Calculated properties

zinc-blende carborundum, tungsten at the silicon position | r2SCAN | distance from the W atom to its nearest neighbour, C (charge 0) 2.03 Å | displacement of the W atom from the lattice site (charge 0) 0.02 Å